With LDA, we obtain for orthorhombic-I zirconium(IV) oxide in Pbca an energy relative to the fluorite structure of -21.88 meV/atom.
Calculations on tetragonal hafnium(IV) oxide with MS2 (remark: doubtful: it includes the strain energy of another functional's geometry) yield an energy relative to the fluorite structure of -33.80 meV/atom.